Simulation summary

Task: estimate the LAK on r2SCAN geometries result for a Zn atom (bonded to 3 O and 1 H; to 4 O without the defect; 1.73 Å from the defect) at an O vacancy with one H 4.0 Å away (charge -1; as H on metal; the missing O was bonded to 1 Ga and 2 Zn; the metals nearest to the vacant site are Zn at 1.4 Å, Zn at 1.7 Å, Ga at 2.1 Å, Ga at 3.1 Å and Zn at 3.2 Å) in amorphous Ga-Zn-O with Ga:Zn = 1:2 (remark: such values missed their lab check; a learned potential made the glass; metals trap two of the electrons, and in HSE06 such forms are almost never as stable as charge +1).
Answer: quadrupole coupling C_Q of ⁶⁷Zn -10.1 MHz

Q: What does LAK on r2SCAN geometries give for a Zn atom (bonded to 4 O; 3.98 Å from the defect) at an O vacancy (charge 0; the missing O was bonded to 2 Ga and 1 Zn; nearest metals Ga at 1.6 Å, Ga at 1.8 Å, Zn at 2.5 Å, Zn at 3.0 Å and Zn at 3.4 Å) in amorphous Ga-Zn oxide (Ga:Zn = 1:5) (remark: such values missed their lab check; a learned potential made the glass; the sign means little, as η is near 1)?
A: The quadrupole coupling C_Q of ⁶⁷Zn is 7.9 MHz.

Task: estimate the LAK on r2SCAN geometries result for a Zn atom (bonded to 4 O; 3.90 Å from the defect) at interstitial H (charge -1; as H on metal; nearest metals Zn at 1.6 Å, Zn at 1.7 Å, In at 3.3 Å, Zn at 3.5 Å and In at 3.6 Å) in amorphous In-Zn-O with In:Zn = 1:1 (remark: such values missed their lab check; a learned potential made the glass; usually not the lowest form at this charge).
Answer: quadrupole coupling C_Q of ⁶⁷Zn 33.2 MHz

Task: estimate the HSE06 on r2SCAN geometries result for a Zn atom (bonded to 5 O; 3.57 Å from the defect) at an O vacancy holding two H (charge 0; as two H on metals; the missing O was bonded to 4 Zn; nearest metals Zn at 1.9 Å, Zn at 1.9 Å, Zn at 1.9 Å, Zn at 2.2 Å and Ga at 3.5 Å) in amorphous InGaZnO_x (In/Ga/Zn molar ratio 5/1/6) (remark: such values missed their lab check; a learned potential made the glass).
Answer: quadrupole coupling C_Q of ⁶⁷Zn -25.5 MHz